formula, symmetry, method, result
C12H14Cl2N2, "Pnnm, no. 58", r²SCAN+rVV10, "hole effective mass along c 6.9 m_0; m*_h,a 13 m_0; m_h* along b 30 m_0"
Sb2OS2 (antimony oxysulfide), "P4/nmm, no. 129", r²SCAN+rVV10, hole effective mass in the ab plane 0.033 m_0; hole effective mass along c 7.3 m_0
Pb(SH)2, "Pm, no. 6", r²SCAN, m* of holes at 5° from the a-axis 0.32 m_0; m_h* along b 0.44 m_0; hole eff. mass (5° from ab-plane normal) 1.2 m_0
Rb3TlNp2Se6, "C2/m, no. 12", r²SCAN+rVV10, hole effective mass along c 1.0 m_0; m_h* along b 1.5 m_0; effective mass of holes normal to the (100) plane 31 m_0
C13H22B2N2Zn, "P-1, no. 2", r²SCAN+rVV10, effective mass of holes at 2° to the ac-plane normal 3.4 m_0; m* of holes at 7° from the a-axis 15 m_0; hole eff. mass (7° from ab-plane normal) 36 m_0
Cs2Mo3O10, "C2/c, no. 15", r²SCAN, hole eff. mass (2° from ab-plane normal) 4.5 m_0
K3Na2ReO6, "C2/m, no. 12", r²SCAN, hole effective mass along [101] 3.8 m_0; m_h* along b 12 m_0; hole mass 2° off [10−1] 15 m_0
Tm3B5O12, "Pmna, no. 53", r²SCAN, "hole effective mass along c 2.5 m_0; m_h* along b 14 m_0; m*_h,a 18 m_0"
LiErP4O12 (lithium erbium tetraphosphate), "C2/c, no. 15", r²SCAN, hole effective mass along c 12 m_0; effective mass of holes normal to the (100) plane 20 m_0; m_h* along b 23 m_0
Li2PdF5, Cmcm, r²SCAN, "m*_h,a 0.33 m_0; hole effective mass along c 12 m_0"
AgNpBr6, C2/m, r²SCAN+rVV10, hole mass 4° off [101] 0.88 m_0; m_h* along b 2.4 m_0; hole mass 4° off [10−1] 4.8 m_0
Ra2PdH6, "Cmce, no. 64", r²SCAN, hole effective mass along c 0.63 m_0; m_h* along b 0.64 m_0
C14H12O10Pb2S2, "P21/c, no. 14", r²SCAN+rVV10, hole eff. mass (14° from ab-plane normal) 1.5 m_0; m* of holes at 14° from the a-axis 5.1 m_0; m_h* along b 45 m_0
TlBa2LaO5, "Cmc21, no. 36", r²SCAN, "m*_h,a 1.9 m_0; hole effective mass along c 3.9 m_0; m_h* along b 26 m_0"
RbPd2S3, "R-3m, no. 166", r²SCAN, hole effective mass in the ab plane 2.4 m_0; hole effective mass along c 5.4 m_0
Ca5Po4Se, Immm, r²SCAN+rVV10, "m*_h,a 0.19 m_0; hole effective mass along c 0.76 m_0; m_h* along b 0.76 m_0"